Computed values

clean (110) facet of W, reaction [C3H7O]* + Mo(CO)6 → [C3H7O]Mo(CO)5* + CO at a full inhibitor layer of isopropanol (bound by iPrOH → C3H7O* + ½ H2; 4.0 per nm²), less one molecule per cell,, 1.48 nm² of surface per supercell | r2SCAN+rVV10 (remark: not checked against measurements; the top may be a constrained point on the way into the layer) | TS energy relative to separated reactants 0.29 eV
low-density a-InGaZnO4 (ρ = 4.75 g/cm³), O atom (neighbours Zn at 1.86 Å (which has 3 O), Zn at 1.90 Å (4 O), In at 2.16 Å (6 O); 2.95 Å from the defect) at an O vacancy holding one H (charge -1; as H on metal; the missing O was bonded to 1 In and 2 Ga; nearest metals Ga at 1.6 Å, Ga at 1.8 Å, In at 2.3 Å, Zn at 3.2 Å and Zn at 3.2 Å) | LAK on r2SCAN geometries (remark: such values missed their lab check; a learned potential made the glass; metals trap two of the electrons, and in HSE06 such forms are almost never as stable as charge +1) | ¹⁷O NMR quadrupolar coupling parameter C_Q -2.07 MHz | asymmetry parameter η of the electric field gradient tensor 0.67
(0001) face of beta-Si3N4 bearing 6.0 NH2 and 6.0 NH species per square nanometre, Mo atom (in C5MoO5; bonded to 5 C, and to N of the surface) of the adsorbed product of the step Mo(CO)6 → Mo(CO)5* + CO, at a coverage of 0.67/nm² | r2SCAN ΔSCF on r2SCAN+rVV10 geometries (remark: its lab check passed, but had no case like this; its calibration, in a metal, may not carry over; the product may have lower forms; less sure for a transition metal in a compound) | Mo 3d5/2 binding energy (referenced to the vacuum level of the adsorbate-free surface, calibrated to one measured line) 232.39 eV
gallium mononitride (GaN), vacancy on the gallium sublattice next to an oxygen-for-nitrogen substitution (V_Ga–O_N), charge +1, spin 3/2, about Cs symmetry, nucleus: Ga with 4 N at 1.93 to 1.94 Å, 1.93 Å from the atom with the most spin, mean of 2 alike, the higher in isotropic coupling's size of 2 such | DD-PBE0 on HSE06 geometries (remark: a state with opposed spins is lower; the ground state is unsure) | ⁶⁹Ga quadrupole coupling constant 10.9 MHz | Voronoi atomic spin population ρ -0.004 electrons
one Pd atom on free-standing monolayer 1T-TiS2 with two S vacancies, one in each face and as close as they can be | HSE06+rVV10 on r2SCAN+rVV10 geometries (remark: not checked against measurements; the empty opening is metastable; a trap on the path costs more to leave; assumes that the spin changes freely) | penetration barrier through the sheet from the landing site 0.21 eV
freestanding polar orthorhombic (Pmn2_1) HfO2 (110) slab with 5 cation layers, indexed with a = 3.4 Å, b = 5.1 Å, c = 3.8 Å, coverage of 1 HF per 47 Å² on each surface | r2SCAN on r2SCAN+rVV10 geometries (remark: not checked against measurements) | surface energy (mean of both faces, relative to the crystal and free HF at 0 K) 0.6 J/m² | total energy referenced to the bulk monoclinic (P21/c) crystal and isolated HF molecules at T = 0 K 313.0 meV per cation | total energy of the corresponding bulk phase relative to the bulk m-phase (P21/c) 125.0 meV per cation | E_ads per HF on the clean slab (negative if exothermic) -2.234 eV
loss of PF3⁺ from gaseous Rh(CO)(PF3)⁺ to leave neutral Rh(CO) | ωB97M-V//ωB97X-D3(BJ) (remark: not checked against measurements) | dissociation energy D_0 5.17 eV
SiHCl on the Si-terminated C49-TiSi2(021) surface (a < c < b) | rev-vdW-DF2 | minimum Si(ads)-Si(surf) bond distance 2.40 Å | d(Si–H) in the adsorbate 1.50 Å | d(Si–Cl) in the adsorbate 2.10 Å
paired Y_Zr and V_O at the 180° DW on (010) in o-ZrO2 (Pca2_1), DW with no tetragonal-mode reversal or polar-layer shift, charge state +1, complex at (0, 0, 0) and (-0.25, -0.25, -0.25) of the nonpolar parent, 3-coordinate O site, 54 Å² of DW per complex | r2SCAN+rVV10 (remark: not checked against measurements; the defect's form is only metastable; the wall slides freely from some places; uncorrected for its images' field, which can attract the wall) | binding energy of the defect to the domain wall, positive for attraction 1.229 eV
the reaction SiClI* → SiI* + Cl* on Si-terminated hexagonal MoSi2(10-11) | RPBE//rev-vdW-DF2 (remark: not checked against measurements; the surface itself rearranges) | reaction energy with each species adsorbed separately -0.43 eV
tungsten silicide (WSi2) [I4/mmm], C randomly substituted for Si, concentration 18% on the silicon sublattice, 12.2 per 100 sites overall | DFT (PBEsol) (remark: the lattice partly rebuilt itself on relaxing; a cell changed shape, which a film might not allow; some light atoms bonded to each other) | typical C–C nearest-neighbor distance 3.05 Å | typical interatomic distance from carbon to the closest tungsten atom 2.18 Å | typical interatomic distance from carbon to the closest silicon atom 2.04 Å | typical W–W nearest-neighbor distance 3.04 Å | typical interatomic distance from tungsten to the closest silicon atom 2.55 Å | typical Si–Si nearest-neighbor distance 2.53 Å
diamond-cubic Ge [Fd-3m], Cr on Ge's site | r2SCAN with HSE06 band edges (remark: an unsure finite-size correction; this method missed its lab check on levels) | ZPL position for electron capture by a center of charge 0 0.41 eV
4H-carborundum [P63mc], interstitial oxygen atom next to a phosphorus-for-silicon substitution (O_i–P_Si), 4H polytype, charge -1, on the Si site with 4 C at 1.88 to 1.89 Å, atom: P with 1 O at 1.77 Å and 4 C at 1.88 to 1.92 Å, part of the defect | DFT (r2SCAN) | ground-state q_Bader(P) 2.13 e
3-atom indium nucleus on the clean AlN(10-10) surface, lowest-energy structure lying parallel to the surface | r2SCAN+rVV10 | closest In···In contact within the cluster 2.89 Å | nearest-neighbour distance to surface N 2.28 Å | sum of the Bader charges of the cluster atoms 0.34 e | net Hirshfeld spin moment of the cluster 0.5 Bohr magnetons | energy to detach the cluster from the support with its shape held frozen (positive if bound) 4.66 eV
clean (0001) facet of Ru, inhibitor layer of trimethylamine (bound by NMe3 → C3H8N* + ½ H2), 1.57 nm² of surface per supercell | rev-vdW-DF2//r2SCAN+rVV10 (remark: r2SCAN+rVV10 missed its lab check on layers' densities and losses) | saturation packing density, limited by available sites or by a loss of over 1.1 eV in energy gain relative to the first molecule 3.2 molecules per nm²
cobalt-doped HfO2, monoclinic P21/c polymorph, 9.38% cation-site substitution, 4.69% of O sites vacant as compensation, fully relaxed, single Hf29Co3O61 SQS | r2SCAN+rVV10 | average transverse effective charge Z*T of Co 2.22 e | average transverse effective charge Z*T of Hf 5.06 e | average transverse effective charge Z*T of O -2.51 e
AlH2(N(CH3)3) adsorbed on Al/Co-terminated CoAl(110) | RPBE//rev-vdW-DF2 (remark: the same calculation in rev-vdW-DF2 missed its lab check) | ΔE_form (ref. Al(s), CH4(g), NH3(g), H2(g)) 1.39 eV
Rh–F bond cleavage on electron attachment to gas-phase RhF giving F⁻ and neutral Rh | CCSD(T)//ωB97X-D3(BJ) (remark: not checked against measurements; a ground state's spin is unsure; an atom's spin-orbit lowering may be too small) | thermochemical threshold Eth(0 K) 0.61 eV
initially bare Pt(111), after adsorbing 7.5 Cl per nm², removal of one surface atom as PtCl4(g), 0.80 nm² cell | RPBE//r2SCAN+rVV10 (remark: not checked against measurements; an upper bound) | ΔE_removal at the most favorable site found, with any ligands drawn from the surface 2.52 eV
halfway point of 1/6[11-2] slip on the (111) plane in random fcc Cu0.25Pd0.75, unsegregated | PBEsol on r2SCAN geometries (remark: not checked against measurements) | generalized stacking fault energy 232 mJ/m²
Si0.5Ge0.5(100)-(2×1) with H-capped dimers (one H per dimer atom) and adsorbed CO2, not dissociated, surface concentration 0.82E14 cm-2 | HSE06-D3//r2SCAN+rVV10 (remark: not checked against measurements; one random arrangement of the alloy) | adsorption energy, defined as E(adsorbate/surface) − E(surface) − E(free adsorbate) -0.20 eV
layer of atomic F on the Rh(111) surface, 10.6 fluorine atoms per square nanometer | BEEF-vdW on rescaled rev-vdW-DF2 geometries (remark: the same calculation in rev-vdW-DF2 missed its lab check on pure metals) | mean adsorption energy per F atom (F taken from gaseous HF minus ½ H2, negative if exothermic) 0.35 eV
a shorted capacitor of wurtzite AlN (0001) between Nb(110) electrodes, 8 cation planes thick, bcc Nb strained to fit the film, abrupt single-domain model | TASK on r2SCAN+rVV10 geometries (remark: the same calculation in HSE06 missed its lab check) | electron barrier Φe at the interface with negative bound polarization charge 2.88 eV | n-type SBH (polarization into the interface) 3.51 eV | hole barrier height for polarization directed away from the interface 3.15 eV | hole injection barrier at the electrode to which the polarization points 2.51 eV
α-cristobalite SiO2(101) with 4.9 single silanols per nm², N atom (in BClH2N; bonded to 2 H and B; accepting an H bond from O, donating an H bond to O) of the adsorbed product of the step O-BCl2* + NH3 → O-BCl(NH2)* + HCl (earlier: BCl3 binds at O-H and loses Cl as HCl), coverage 0.61 per nm² | r2SCAN ΔSCF on r2SCAN+rVV10 geometries (remark: its lab check passed, but had no case like this; the product may have lower forms) | N 1s binding energy (referenced to the vacuum level of the adsorbate-free surface, calibrated to one measured line) 405.09 eV